DFT results

## low-density a-InGaZnO4 (ρ = 5.24 g/cm³), O atom (neighbours Ga at 1.82 Å (which has 4 O), Ga at 1.85 Å (4 O), Ga at 2.01 Å (4 O); 2.6 Å from the defect) at interstitial H (charge -1; as H on metal; nearest metals Ga at 1.6 Å, In at 2.7 Å, Ga at 2.7 Å, Ga at 2.9 Å and Zn at 2.9 Å)
LAK ΔSCF on r²SCAN geometries results
remark: not checked against measurements; a learned potential made the glass; usually not the lowest form at this charge; without the cell's charged background, about 0.2 eV higher per unit of positive charge
core-level O 1s binding-energy shift (relative to its element's mean in the defect-free film): 0.32 eV

## (110)Si/SiO2 structure, O atom (bonded to 2 Si at 1.56 to 1.83 Å with an angle of 173°; 3.6 Å from the defect's centre; 3.5 Å into the amorphous SiO2 from the interface) at an O dangling bond (backed by one Si) (charge -1; 5.8 Å into the amorphous SiO2 from the interface) in a stack
r²SCAN ΔSCF on HSE06 geometries results
remark: atoms' shifts narrowly missed their lab check; one small model of the interface; atoms move off their sites
core-level O 1s binding-energy shift (relative to the mean line inside the amorphous SiO2 without the defect): -2.55 eV

## a-SiO2 with OH coverage of 4.1 nm⁻², O atom (in a molecule with no bond to the surface; bonded to C and Si; accepting an H bond from O) of intact adsorbed SiMe3(OMe), surface coverage 0.69 nm⁻²
r²SCAN ΔSCF on r²SCAN+rVV10 geometries results
remark: not checked against measurements; one small patch, and a learned potential made the glass; the surface is metastable, as it has a lower form
core-level O 1s binding-energy shift (relative to O bonded to C and Si in gaseous SiMe3(OMe)): 0.12 eV
initial-state part of the O 1s shift (relative to O bonded to C and Si in gaseous SiMe3(OMe)): 1.05 eV
final-state (screening) part of the O 1s shift (relative to O bonded to C and Si in gaseous SiMe3(OMe)): -0.93 eV

## In-Ga-Zn oxide (amorphous, 4:1:1 metal atomic ratio), O atom (of a hydroxyl; neighbours Ga at 1.91 Å (which has 4 O), In at 2.24 Å (6 O); H at 0.969 Å; 0.97 Å from the defect) at interstitial H (charge -1; as a hydroxyl; nearest metals Ga at 2.4 Å, In at 2.6 Å, In at 2.7 Å, In at 2.8 Å and In at 3.2 Å)
HSE06 ΔSCF on r²SCAN geometries results
remark: a learned potential made the glass; metals trap two of the electrons, and in HSE06 such forms are almost never as stable as charge +1; includes a lasting rearrangement of the glass; without the cell's charged background, about 0.2 eV higher per unit of positive charge
core-level O 1s binding-energy shift (relative to its element's mean in the defect-free film): 1.67 eV